{"compound": "a Si dangling bond (backed by two Si and one O) near the interface of SiO2 on Si(001) (model 3)", "system": "0.7 Å into the Si from interface 2, total charge 0, reaction: Si-H + H′2 → Si-H′ + HH′", "method": "r²SCAN", "remark": "one path at one site in one model; the products have a lower arrangement; the same calculation in HSE06 missed its lab check", "reverse barrier [eV]": 1.34, "energy difference between final and initial states, E_f − Ei [eV]": 0.13}
{"compound": "hydroxylated wurtzite ZnO(0001) with 5.6×10¹⁴ cm⁻² bridging OH groups", "system": "reaction O-H* + SnBr4 → O-SnBr3* + HBr (first ligand exchange), slab model with a 1.08 nm² lateral cell", "method": "ωB97M-V//r2SCAN+rVV10", "remark": "r2SCAN+rVV10 missed its lab check on barriers; a higher saddle may lie on the way; the polar slab has an unscreened field; the saddle covers only a later part of the step; the saddle covers only part of the step; the saddle may be that of another motion", "activation energy of the reverse reaction starting from the adsorbed products [eV]": -0.01}
{"compound": "a-Al2O3 surface, no adsorbates", "system": "ligand transfer O* + COF2 → O-COF* + F*, which hands F to a top Al atom (originally bonded to 3 O), periodic surface cell, 1.11 nm² in area", "method": "HSE06-D3(BJ)//r2SCAN+rVV10", "remark": "not checked against measurements; a higher saddle may lie on the way; one patch of a glass that a learned potential made; the saddle covers only a later part of the step; the saddle covers only part of the step", "reverse barrier [eV]": 1.16}
{"compound": "a regular Hf-O bond near the interface of orthorhombic Hf0.5Zr0.5O2(100) on amorphous SiO2", "system": "0.2 Å into the orthorhombic Hf0.5Zr0.5O2 from interface 1, total charge 0, reaction: among the atoms of Hf-O + HF, a step that breaks Zr-O, Hf-O, Hf-O, Hf-O, Si-O and F-H and forms Zr-O, Hf-O, Hf-O, Si-F and O-H", "method": "RPBE", "remark": "one path at one site in one model; a more direct path may be much lower; an end point may not be fully relaxed; the path dips below its end; not checked against measurements", "reverse barrier [eV]": 1.79}
{"compound": "Cl-terminated rutile TiO2(110) with terminal and bridging chlorine coverages of 2.6 and 2.6 nm⁻², respectively", "system": "etch step *TiCl2 + HF(g) → *TiCl2-F + H (on 1 O), where F is shared with Ti (HF splitting its H-F bond), reactant geometry around one Ti of the site: r(Ti-O) = 1.83, 1.84, 1.96, 2.01 Å, r(Ti-Cl) = 2.47, 2.50 Å, in-plane cell area 1.15 nm²", "method": "r2SCAN+rVV10", "remark": "not checked against measurements; a higher saddle may lie on the way; includes the strain of a crowded layer; other bonds change too; sensitive to the slab's thickness; the product isn't quite the equation's; the saddle covers only a later part of the step; the saddle covers only part of the step", "reverse barrier [eV]": 1.22}
{"compound": "(101) face of α-cristobalite (SiO2) bearing 4.9 single silanols (≡Si–OH) per square nanometre", "system": "reaction In-O-H* + SiH3(NiPr2) → In-O-SiH3* + HNiPr2 (next cycle's ligand exchange; following O-H* + InMe3 → O-InMe2* + CH4 and then O-InMe2* + H2O → O-InMe(OH)* + CH4 and then O-InMe(OH)* + H2O → O-In(OH)2* + CH4; the grafted In is bonded to one O and one OH of the surface), simulation box cross-sectional area: 1.63 nm2", "method": "RPBE//r2SCAN+rVV10", "remark": "r2SCAN+rVV10 missed its lab check on barriers; a barrierless path may exist; a lower path may exist; other bonds change too; the starting surface has a lower form", "Ea,rev (from adsorbed products) [eV]": 1.57, "overall Ea (max. rise from any state to a later state, incl. desorption) [eV]": 0.93}
{"compound": "O vacancy near the interface of SiO2 on Si-strained Si0.5Ge0.5(001)", "system": "2.0 Å into the amorphous SiO2 from interface 1, total charge 0, reaction: Si-Si + HF → Si-F + H-Si", "method": "r²SCAN", "remark": "one path at one site in one model; an end point may not be fully relaxed; more than one step, with one saddle converged; the path dips below its end; the products have a lower arrangement; not checked against measurements", "reverse barrier [eV]": 1.68}
{"compound": "H-covered InN(0001)", "system": "reaction NH3(g) + H* → NH2* + H2(g) (exchange with a surface group; the molecule's H atom bonds to the surface group's H atom, and the rest of the molecule stays on the surface) at a surface In atom, H on three top atoms in four, 1.30 nm² cell", "method": "HSE06-D3(BJ)//r2SCAN+rVV10", "remark": "not checked against measurements; a higher saddle may lie on the way; the barrier may be largely the molecule's release from another site; the saddle covers only a later part of the step; the saddle covers only part of the step; the saddle may be that of another motion", "activation energy of the reverse reaction starting from the adsorbed products [eV]": 0.31}
{"compound": "β-Ga2O3(010), hydroxylated, terminal OH 5.8 nm⁻², bridging OH 5.8 nm⁻²", "system": "reaction O-Ga(NMe2)2* + H2O → O-Ga(NMe2)(OH)* + HNMe2 (co-reactant's ligand exchange; following O-H* + Ga(NMe2)3 → O-Ga(NMe2)2* + HNMe2; the grafted Ga is bonded to one O and one OH of the surface), slab model with a 1.37 nm² lateral cell", "method": "rev-vdW-DF2//r2SCAN+rVV10", "remark": "r2SCAN+rVV10 missed its lab check on barriers; a higher saddle may lie on the way; the saddle covers only a later part of the step; the saddle covers only part of the step", "activation energy of the reverse reaction starting from the adsorbed products [eV]": 0.50}
{"compound": "4H-SiC(0001), with one H on each top Si atom", "system": "etch step (*C)SiF3 + HF(g) + H2O(g) → *CH + H2O(g) + SiF4(g) (HF breaking the last Si-C back bond, with H2O as the proton's relay; once the site has reacted with 2 HF), 0.98 nm² cell", "method": "HSE06-D3(BJ)//r2SCAN+rVV10 with a ωB97M-V cluster correction", "remark": "r2SCAN+rVV10 missed its lab check on barriers; a barrierless path may exist; a higher saddle may lie on the way; a lower path may exist; may include the relief of strain in an etched pit; on the hexagonally stacked one of this polytype's two terraces; the saddle covers only a later part of the step; the saddle covers only part of the step", "reverse barrier height measured from the adsorbed product state [eV]": 4.51}
{"compound": "•Ga≡As3 defect near the Al2O3/In0.5Ga0.5As(110) interface", "system": "1.2 Å into the In0.5Ga0.5As from interface 1, the upper (110) face of In0.5Ga0.5As against Al2O3, total charge +1, reaction: Ga-H → bare Ga + H in a nearby bond", "method": "HISS", "remark": "one path at one site in one model; the bonds that change differ from those named; not checked against measurements", "reverse barrier [eV]": 0.27}
{"compound": "ordinary bond between two As atoms in the near-interface region of Al2O3 on (001)-oriented, As-terminated GaAs", "system": "1.5 Å into the GaAs from interface 2, the lower As-terminated (001) face of GaAs against Al2O3, total charge 0, reaction: As-As + H2O → As-OH + H-As", "method": "HSE", "remark": "one path at one site in one model; may include a change elsewhere in the stack; not checked against measurements", "reverse barrier [eV]": 1.54}